DFT results

AM05 run on HfRhPt in Imm2, using the TaRhPt cell parameters finished: near-Fermi-level density of states (DOS, window half-width ≈ 0.2 eV) = 0.832 states/eV per atom, mean magnitude of the group velocity on the Fermi surface = 3.475 10⁵ m/s